gas-phase reaction Sn(iPr)Cl3 → SnHCl3 + propene
functional: transition-state theory on PBE0-D3(BJ)
remark: not checked against measurements
log10 of the HPL rate constant k∞ in s⁻¹ at 200 °C: -21.2
log10 of the HPL rate constant k∞ in s⁻¹ at 300 °C: -15.1
log10 of the HPL rate constant k∞ in s⁻¹ at 400 °C: -10.9